Calculated properties

monoclinic HfO2 (P21/c), Mo on Hf's site, charge -2, spin 1, about C1 symmetry, nucleus: O with 2 Hf at 1.98 to 2.07 Å and 1 Mo at 2.17 Å, 2.17 Å from the atom with the most spin; HSE06 (remark: this charge is never the stable one); isotropic part of the ¹⁷O hyperfine tensor 3.19 MHz; anisotropic ¹⁷O hyperfine coupling constant b (A∥ = a + 2b) -1.06 MHz; oxygen-17 quadrupole coupling constant (QCC) -1.71 MHz; quadrupolar asymmetry parameter ηQ 0.73; spin density integrated over the atom's Voronoi cell 0.026 electrons; Ns↑ − Ns↓ in the atom's PAW sphere -0.001 electrons
α-quartz SiO2 (P3221), interstitial C, charge +1, spin 1/2, about C1 symmetry, nucleus: O with 2 Si at 1.58 to 1.64 Å, 3.03 Å from the atom with the most spin; r2SCAN on HSE06 geometries (remark: a lower, rearranged state exists; in a test radical the isotropic part was over 25% off the all-electron value); isotropic part of the ¹⁷O hyperfine tensor -11.5 MHz; anisotropic ¹⁷O hyperfine coupling constant b (A∥ = a + 2b) -4.64 MHz
ordered Hf0.5Zr0.5O2 (Pc), native O interstitial, polar orthorhombic phase, Hf and Zr in alternate (001) planes, charge +1, spin 1/2, about C1 symmetry, nucleus: O with 1 O at 1.31 Å, 1 Hf at 2.14 Å and 1 Zr at 2.21 Å, part of the defect and with the most spin; HSE06 (remark: this charge is never the stable one); isotropic part of the ¹⁷O hyperfine tensor -44.5 MHz; anisotropic ¹⁷O hyperfine coupling constant b (A∥ = a + 2b) -89.9 MHz; spin density integrated over the atom's Voronoi cell 0.494 electrons; Ns↑ − Ns↓ in the atom's PAW sphere 0.008 electrons; net p-electron spin within the atom's projector augmented-wave sphere 0.427 electrons
sapphire (aluminum oxide), O vacancy, charge +1, spin 1/2, about C2 symmetry, nucleus: O with 4 Al at 1.86 to 2.00 Å, 1.93 Å from the atom with the most spin, mean of 2 alike; DD-PBE0 on HSE06 geometries; isotropic part of the ¹⁷O hyperfine tensor -15.4 MHz; anisotropic ¹⁷O hyperfine coupling constant b (A∥ = a + 2b) -3.92 MHz; oxygen-17 quadrupole coupling constant (QCC) 1.94 MHz; spin density integrated over the atom's Voronoi cell 0.032 electrons
monoclinic gallium(III) oxide, Mg atom occupying a Ga lattice site paired with a H interstitial, charge +1, spin 1/2, on the Ga site with 6 O at a mean 2.00 Å, about C1 symmetry, nucleus: O with 2 Ga at 1.82 Å and 1 Mg at 1.97 Å, 2.83 Å from the atom with the most spin; HSE06; isotropic part of the ¹⁷O hyperfine tensor -6.13 MHz; anisotropic ¹⁷O hyperfine coupling constant b (A∥ = a + 2b) -5.64 MHz; oxygen-17 quadrupole coupling constant (QCC) 5.60 MHz; quadrupolar asymmetry parameter ηQ 0.51; spin density integrated over the atom's Voronoi cell 0.030 electrons; Ns↑ − Ns↓ in the atom's PAW sphere 0.001 electrons
IGZO (P2/m), Os atom occupying a Ga lattice site, Ga and Zn ordered in rows, charge +3, spin 1, about Cs symmetry, nucleus: O with 1 Os at 1.80 Å, 1 Ga at 2.10 Å and 1 Zn at 2.19 Å, 1.8 Å from the atom with the most spin, mean of 2 alike; PBEsol on HSE06 geometries; isotropic part of the ¹⁷O hyperfine tensor -3.72 MHz; anisotropic ¹⁷O hyperfine coupling constant b (A∥ = a + 2b) -13.1 MHz; oxygen-17 quadrupole coupling constant (QCC) 6.00 MHz; spin density integrated over the atom's Voronoi cell 0.161 electrons
hafnium silicate (I4_1/amd), oxygen divacancy, charge -1, spin 1/2, about C1 symmetry, nucleus: O with 1 Si at 1.70 Å and 2 Hf at 2.09 to 2.22 Å, 4.15 Å from the atom with the most spin; HSE06 (remark: this charge is never the stable one); isotropic part of the ¹⁷O hyperfine tensor -16.8 MHz; anisotropic ¹⁷O hyperfine coupling constant b (A∥ = a + 2b) -1.43 MHz; oxygen-17 quadrupole coupling constant (QCC) -3.02 MHz; quadrupolar asymmetry parameter ηQ 0.83; spin density integrated over the atom's Voronoi cell 0.012 electrons; Ns↑ − Ns↓ in the atom's PAW sphere 0.002 electrons
rutile (titanium dioxide), Ga atom occupying a Ti lattice site, charge 0, spin 1/2, about C1 symmetry, nucleus: O with 3 Ti at 1.93 to 2.02 Å, 2.75 Å from the atom with the most spin, mean of 2 alike; HSE06; isotropic part of the ¹⁷O hyperfine tensor -6.11 MHz; anisotropic ¹⁷O hyperfine coupling constant b (A∥ = a + 2b) -4.81 MHz; oxygen-17 quadrupole coupling constant (QCC) 1.81 MHz; quadrupolar asymmetry parameter ηQ 0.84; spin density integrated over the atom's Voronoi cell 0.026 electrons; Ns↑ − Ns↓ in the atom's PAW sphere 0.001 electrons